Calculated properties

With DFT-HSE06, we obtain for interstitial Ta in HfO2 in Pca21 (in the lowest form on its migration path) (remark: depends on the cell's size; a rival form or path lies close; the supercell may bias an open shell's anisotropy; not checked against measurements) a minimum principal component of the elastic dipole tensor, charge state +2, Fermi level at the valence band maximum (positive for expansion) of 19.0 eV, an elastic dipole tensor, middle principal component, q = +2, E_F at VBM, positive if the defect expands the lattice of 26.4 eV and a maximum eigenvalue of the elastic dipole tensor P_ij for q = +2 and E_F = E_VBM (positive = expansive) of 29.7 eV.
With DD-r2SCAN, we obtain for Mn on Si's site in diamond cubic Si in Fd-3m (in its lowest form at each charge) a lowest principal value of the force dipole tensor at defect charge q = 0 (positive when it dilates the crystal) of 0.2 eV, a median of the three elastic dipole tensor eigenvalues for the defect with charge 0 (positive when the crystal tends to expand) of 0.2 eV and a largest principal value of the elastic dipole tensor in charge state 0 (positive for lattice expansion) of 7.7 eV.
With DD-r2SCAN, we obtain for a Si antisite on the C site in 3C-SiC in F-43m, cubic (in its lowest form at each charge) (remark: not checked against measurements) a minimum principal component of the elastic dipole tensor, charge state +1, Fermi level at the valence band maximum (positive for expansion) of 15.5 eV, an elastic dipole tensor, middle principal component, q = +1, E_F at VBM, positive if the defect expands the lattice of 24.5 eV and a maximum eigenvalue of the elastic dipole tensor P_ij for q = +1 and E_F = E_VBM (positive = expansive) of 24.5 eV.
Calculations on a Cr atom occupying a Hf lattice site in monoclinic HfZrO₄ in Pc, monoclinic (an ordered alloy, in its lowest form at each charge) with DFT-r2SCAN (remark: the supercell may bias an open shell's anisotropy; not checked against measurements) yield a minimum principal component of the elastic dipole tensor, charge state -2, Fermi level at the valence band maximum (positive for expansion) of -0.8 eV, an elastic dipole tensor, middle principal component, q = -2, E_F at VBM, positive if the defect expands the lattice of 3.0 eV and a maximum eigenvalue of the elastic dipole tensor P_ij for q = -2 and E_F = E_VBM (positive = expansive) of 9.2 eV.
With DFT-HSE06, we obtain for Ag on Ga's site in wurtzite GaN in P63mc (in its lowest form at each charge) (remark: not checked against measurements) a lowest principal value of the force dipole tensor at defect charge q = 0 (positive when it dilates the crystal) of 7.5 eV, a median of the three elastic dipole tensor eigenvalues for the defect with charge 0 (positive when the crystal tends to expand) of 7.7 eV and a largest principal value of the elastic dipole tensor in charge state 0 (positive for lattice expansion) of 12.3 eV.
With DFT-HSE06, we obtain for a H interstitial next to a F atom occupying an O lattice site in low quartz (SiO₂) (in its lowest form at each charge) (remark: the pair may not be bound; not checked against measurements) a minimum principal component of the elastic dipole tensor, charge state -2, Fermi level at the valence band maximum (positive for expansion) of -0.1 eV, an elastic dipole tensor, middle principal component, q = -2, E_F at VBM, positive if the defect expands the lattice of 4.3 eV and a maximum eigenvalue of the elastic dipole tensor P_ij for q = -2 and E_F = E_VBM (positive = expansive) of 5.1 eV.
Calculations on interstitial Rh in beta-Si3N4 in P63/m (in its lowest form at each charge) with DFT-r2SCAN (remark: the supercell may bias an open shell's anisotropy; not checked against measurements) yield a lowest principal value of the force dipole tensor at defect charge q = 0 (positive when it dilates the crystal) of 1.4 eV, a median of the three elastic dipole tensor eigenvalues for the defect with charge 0 (positive when the crystal tends to expand) of 6.9 eV and a largest principal value of the elastic dipole tensor in charge state 0 (positive for lattice expansion) of 7.7 eV.
With DD-r2SCAN, we obtain for a Zn antisite on the Ga site next to a Ga antisite on the Zn site in monoclinic InGaZnO₄ in P2/m, monoclinic (with its cations ordered, in its lowest form at each charge) (remark: not checked against measurements) a lowest principal value of the force dipole tensor at defect charge q = 0 (positive when it dilates the crystal) of -1.5 eV, a median of the three elastic dipole tensor eigenvalues for the defect with charge 0 (positive when the crystal tends to expand) of 1.0 eV and a largest principal value of the elastic dipole tensor in charge state 0 (positive for lattice expansion) of 1.7 eV.
Calculations on an As atom occupying a Zn lattice site in ZnO (in its lowest form at each charge) with DFT-HSE06 (remark: not checked against measurements) yield a minimum principal component of the elastic dipole tensor, charge state +3, Fermi level at the valence band maximum (positive for expansion) of 11.5 eV, an elastic dipole tensor, middle principal component, q = +3, E_F at VBM, positive if the defect expands the lattice of 15.3 eV and a maximum eigenvalue of the elastic dipole tensor P_ij for q = +3 and E_F = E_VBM (positive = expansive) of 15.3 eV.